First-principles data

SevenNet-l3i5 (machine-learned potential) run on AgBTeSe (I2₁2₁2₁, orthorhombic) (remark: doubtful: the cell and its end members may not have kept one structure) finished: mixing enthalpy with respect to I-42d AgBSe₂ and I-42d AgBTe₂ = 4.267 meV/atom
HSE06 run on ordered AgBTe₀.₅Se₁.₅ (C2, monoclinic) (remark: doubtful: the cell and its end members may not have kept one structure) finished: mixing enthalpy with respect to I-42d AgBSe₂ and I-42d AgBTe₂ = 7.814 meV/atom
SevenNet-l3i5 (machine-learned potential) run on Ag2B2Te3Se (C2) (remark: doubtful: the cell and its end members may not have kept one structure) finished: mixing enthalpy with respect to I-42d AgBSe₂ and I-42d AgBTe₂ = 7.220 meV/atom